First-principles data

PtBi2 (platinum dibismuthide) (P-3m1), neutral platinum self-interstitial (Pt_i), 27 atoms/cell
functional: DFT-PBEsol
density of states within about 0.4 eV of the Fermi energy: 0.539 states/eV per atom

Sr3CoRuO6 (R-3c), Nb substituting for Ru, 1 in 4
functional: r²SCAN+rVV10
M_tot per cell: 17 μ_B
largest single-site spin moment (m_max): 2.595 μ_B

Ni5Cu4 (I4/mmm)
functional: MACE-MPA-0 (machine-learned potential)
remark: without LO-TO splitting
highest Γ-point phonon frequency: 235 cm⁻¹

Pd8AgZn2 (Immm), (001) face, thickness t = 11.9 Å
functional: DFT-r2SCAN
mean nearest-neighbor separation: 2.606 Å
film thickness (nucleus to nucleus): 10.42 Å
shortest interatomic contact: 2.519 Å

AuCoS2 (P2/c), (010) face, thickness t = 16.6 Å
functional: DFT-PBEsol
work function φ: 5.07 eV

V9Ir (C2/m), (010) face, thickness t = 4.2 Å
functional: DFT-r2SCAN
surface energy per unit area: 2.88 J/m^2

HfSnPtS6 (P3m1), titanium-on-tin substitution (TiSn), 1-in-4 replacement
functional: rVV10
substitution energy: -2.31 eV

tausonite (strontium titanate), carbon-on-oxygen substitution (CO), 1-in-24 replacement
functional: SevenNet-l3i5+D3(BJ) (machine-learned potential)
substitution energy: 7.77 eV

Sc6Te2Se (C2/m)
functional: DFT-HSE06
remark: doubtful: it includes the strain energy of another functional's geometry
heat of formation: -1.01 eV atom⁻¹

HfPdNi (I4mm), (110) surface, 4.6 Å film
functional: DFT-r2SCAN
surface energy per unit area: 1.65 J/m^2

AgCu2 (P-3m1), (11-20) surface, 5.4 Å film
functional: EAM (force field)
surface energy per unit area: 1.20 J/m^2

Ti2Co3Ge (P63/mmc), (10-10) face, thickness t = 4.2 Å
functional: HISS
theoretical electronic band gap: 0.00 eV

Zr2Ti2NbN5 (R3m), neutral zirconium vacancy (VZr) (site 2 of 2), 40 atoms/cell
functional: DFT-r2SCAN
remark: doubtful: the cells may differ in a second way, such as a distortion that only some of them made, so their differences needn't come from the stated change
max. displacement of host atoms: 0.123 Å

Fe4Pt5Ni4 (P-1), neutral Fe vacancy, 26-atom cell, from the pure elements
functional: DFT-r2SCAN
formation energy E_f: 1.57 eV

Ga2AlB2As5 (R3m), germanium-on-gallium substitution (GeGa) (site 2 of 2), 1-in-6 replacement
functional: r²SCAN+D3(BJ)
remark: doubtful: it includes the strain energy of another functional's geometry
substitution energy: 1.60 eV

Ca2PbSnO6 (P21/c), (010) surface, 8.7 Å film
functional: AM05
theoretical lowest direct band-gap energy E_dir: 1.002 eV

Ca6Sn2NF (Fm-3m)
functional: DFT-PBEsol
heat of formation: -1.33 eV atom⁻¹

Mo3Al8 (C2/m)
functional: DFT-r2SCAN
lattice constant a: 9.175 Å
unit-cell parameter b: 3.631 Å
c-axis lattice parameter: 10.03 Å
conventional-cell β: 100.9 deg

Nb4AgSnC2 (P-6m2), neutral tin self-interstitial (Sn_i), 32 atoms/cell
functional: DFT-r2SCAN
density of states within about 0.4 eV of the Fermi energy: 0.440 states/eV per atom

BaMg2AuAg (I4mm), (100) face, thickness t = 4.5 Å
functional: DFT (LDA)
remark: doubtful: it includes the strain energy of another functional's geometry
surface energy per unit area: 0.95 J/m^2

Ba8Ir4CuAu3 (R3m)
functional: DFT (LDA)
remark: doubtful: it includes the strain energy of another functional's geometry
heat of formation: -0.07 eV atom⁻¹

MnCo2Al (Fm-3m), (110) face, thickness t = 6.0 Å
functional: DFT-HSE06
theoretical electronic band gap: 0.00 eV

CuAu-ordered CuInS2 (P-4m2), Pt substituting for In, 1 in 8
functional: PBEsol+U
theoretical HOMO-LUMO energy gap ΔE_HL: 0.000 eV

BaLaZnNbO6 (P1), neutral oxygen vacancy (VO) (site 2 of 6), 40 atoms/cell
functional: DFT-HSE06
max. displacement of host atoms: 0.645 Å